First-principles data

- Ag15N32P15SiZn (P1): r2SCANh volume 10.9 Å³ per atom
- CoGa2Ni12Sb (I4/mmm): r²SCAN shear modulus 86 GPa, Young's modulus 225 GPa